Calculated properties

| Formula | Case | Theory | Remark | Result |
|---|---|---|---|---|
| SnSSe-on-SnSe2 bilayer, with the SnSSe layer ordered Se-Sn-S upward, going from AbC AbC to AbC BcA stacking by sliding | stacking order: bottom → top, anions: uppercase, in-plane lattices: strained to match | optB86b-vdW | not checked against measurements; sensitive to the choice of valence shells | interlayer binding energy (in AbC AbC stacking) 21.08 meV/Å²; sliding barrier (out of AbC AbC stacking) 33.94 meV per unit cell; sliding barrier per area (out of AbC AbC stacking) 2.729 meV/Å²; sliding barrier (out of AbC BcA stacking) 6.31 meV per unit cell; peak interlayer shear stress (out of AbC AbC stacking) 499 MPa |
| MoS2 monolayer supported on a polar α-In2Se3-like Ga2S3 monolayer | 2×2 overlayer on a (√3×√3)R30° polar substrate strained to fit, tetrahedral side up, substrate P↑ (toward MoS2) | rev-vdW-DF2 | not checked against measurements; this method probably binds layers somewhat too strongly | interlayer binding energy 15.27 meV/Å² |
| bilayer of PtSSe (S-Pt-Se from the bottom) on PtSSe (Se-Pt-S from the bottom) sliding from AcB CbA to AcB AcB stacking | sites labeled bottom to top, uppercase for anions and lowercase for cations | LDA | not checked against measurements; the LDA lacks long-range dispersion | interlayer binding energy (in AcB AcB stacking) 25.19 meV/Å² |
| 5-layer-thick MoS2 film stacked AbA-BcB-AbA-CaC-AbA | sites labeled bottom to top, uppercase for anions and lowercase for cations | rev-vdW-DF2 | not checked against measurements; this method probably binds layers somewhat too strongly | interlayer binding energy (per interface) 22.66 meV/Å² |
| a bilayer of SnSSe (Se-Sn-S from the bottom) on GaSe sliding from AbbA BaC to AbbA CbA stacking | sites lettered from the bottom, anions in capitals, strained to a common lattice | optB86b-vdW | not checked against measurements; sensitive to the choice of valence shells | interlayer binding energy (in AbbA CbA stacking) 19.67 meV/Å²; sliding barrier (out of AbbA CbA stacking) 17.93 meV per unit cell; sliding barrier per area (out of AbbA CbA stacking) 1.462 meV/Å²; sliding barrier (out of AbbA BaC stacking) 14.07 meV per unit cell; peak interlayer shear stress (out of AbbA CbA stacking) 329 MPa |
| bilayer of BiTeCl (Cl-Bi-Te from the bottom) on BiTeCl (Te-Bi-Cl from the bottom) sliding from AbC AcB to AbC BaC stacking | sites labeled bottom to top, uppercase for anions and lowercase for cations | LDA | not checked against measurements; the LDA lacks long-range dispersion | interlayer binding energy 8.01 meV/Å² |